Calculated properties

We ran HSE06 hybrid DFT on orthorhombic AgH5Mg2 (Cmcm, #63) and found that its density is 3.062 g/cm³, its mean distance to the nearest neighbour is 1.859 Å, its lattice constant a is 3.534 Å, its lattice constant b is 10.03 Å, its lattice constant c is 9.882 Å and its mean distance from the H site to its first shell of neighbours is 1.940 Å.
When orthorhombic GeMg2O4 (Imma, #74) is calculated with HSE06 hybrid DFT, the density is 4.297 g/cm³, the mean distance to the nearest neighbour is 1.859 Å, the lattice constant a is 5.814 Å, the lattice constant b is 11.75 Å, the lattice constant c is 8.380 Å and the mean distance from the Ge site to its 4 nearest neighbours is 1.768 Å. Measurements on GeMg2O4 (orthorhombic, Pnma) find a density of 4.02 g/cm³.